Computed values

When the Mg-Ni-Ir compound MgNiIr (P4₃22) is calculated with r²SCAN, the volume is 14 Å³/atom.